Calculated properties

Formula & Space group & System & Method & Remark & Result \\
\hline
Li$_{2}$RbAs & Fm$\bar{3}$m, #225 & - & AM05 & doubtful: the cell is unstable against strain in DFT & elastic constant C11 67.15 GPa; elastic constant C12 6.72 GPa; elastic constant C44 -11.05 GPa \\
HfMoSi$_2$C$_4$ & P3m1, #156 & - & HSE06 & doubtful: the cell is unstable against strain in DFT & elastic constant C11 323.4 GPa; elastic constant C12 166.8 GPa; elastic constant C13 115.2 GPa; elastic constant C33 427.5 GPa; elastic constant C44 -110.8 GPa \\
Ti2N & R-3m & - & PET-OMat-S (machine-learned potential) & doubtful: the cell is unstable against strain in DFT & elastic constant C11 297.9 GPa; elastic constant C12 84.61 GPa; elastic constant C13 72.84 GPa; elastic constant C33 283.2 GPa; elastic constant C44 8.43 GPa \\
CaZn$_3$O$_4$ & P-4m2, #115 & - & rigid-ion Morse (force field) & - & elastic constant C11 182.6 GPa; elastic constant C12 75.27 GPa; elastic constant C13 121.5 GPa; elastic constant C33 144.0 GPa; elastic constant C44 -8.40 GPa \\
AuCl₂K & P6₃/mmc, no. 194 & - & PET-MAD-S 1.6 (machine-learned potential) & - & elastic constant C11 14.33 GPa; elastic constant C12 9.22 GPa; elastic constant C13 14.01 GPa; elastic constant C33 36.17 GPa; elastic constant C44 -1.07 GPa \\
Au$_2$S & Pn-3m, #224 & pressure: 4 GPa & PBEsol & - & elastic constant C11 101.8 GPa; elastic constant C12 102.2 GPa; elastic constant C44 -1.43 GPa \\
SrPdF$_6$ & R-3, #148 & - & PET-MAD-S 1.6+D3(BJ) (machine-learned potential) & - & elastic constant C11 36.67 GPa; elastic constant C12 22.81 GPa; elastic constant C13 19.64 GPa; elastic constant C33 43.30 GPa; elastic constant C44 16.14 GPa \\
Ti3WIr2 & P4/mmm & - & PBEsol & doubtful: the cell is unstable against strain in DFT & elastic constant C11 248.2 GPa; elastic constant C12 271.7 GPa; elastic constant C13 170.6 GPa; elastic constant C33 364.7 GPa; elastic constant C44 91.65 GPa \\
ordered Ga$_{0.875}$Al$_{0.125}$ & P-6m2, #187 & - & PET-MAD-S 1.6 (machine-learned potential) & - & elastic constant C11 65.41 GPa; elastic constant C12 60.01 GPa; elastic constant C13 48.21 GPa; elastic constant C33 66.83 GPa; elastic constant C44 -1.58 GPa \\
MgCdZn2 & I-4m2 & - & PET-OMat-S (machine-learned potential) & - & elastic constant C11 52.36 GPa; elastic constant C12 55.61 GPa; elastic constant C13 35.82 GPa; elastic constant C33 62.58 GPa; elastic constant C44 4.25 GPa \\
Ni6In2C & Fm-3m & - & PET-OMat-S (machine-learned potential) & - & elastic constant C11 137.9 GPa; elastic constant C12 149.7 GPa; elastic constant C44 70.07 GPa \\
AgGaSe$_2$ & P4$_2$/m, #84 & - & PET-OMAD-S (machine-learned potential) & - & elastic constant C11 15.19 GPa; elastic constant C12 1.20 GPa; elastic constant C13 3.94 GPa; elastic constant C33 40.38 GPa; elastic constant C44 -1.60 GPa \\